Computed values

At the PBEsol level, the hafnium tin oxide HfSnO4 [Cmmm] (+1% uniaxial strain along [010]) shows a calculated smallest direct gap of 2.263 eV.

According to PBE0, Al4Sb3Bi [P-4m2] has a calculated smallest direct gap of 2.174 eV.

At the HSE06@PBE level, InGa3Se2S2 [P3m1] (+1% uniaxial strain along [11-20]) shows a calculated smallest direct gap of 1.484 eV.

At the PBE0 level, WMo2Si6 [C222] (-0.8% uniaxial strain along [001]) shows a calculated smallest direct gap of 1.721 eV.

At the PBEsol level, the cadmium zinc sulfide CdZnS2 [P-4m2] (+2.25% biaxial strain in the (001) plane, other dimensions held) shows a calculated smallest direct gap of 1.268 eV.

According to r2SCANh, GeZrO4 [Pc] has a calculated smallest direct gap of 5.115 eV.

According to HSE06@PBE, MgZn2S2Se [P3m1] has a calculated smallest direct gap of 2.597 eV.

According to HSE06, the sodium lithium sulfide Na2LiS3 [Amm2] (-1% biaxial strain in the (001) plane) has a calculated smallest direct gap of 2.780 eV.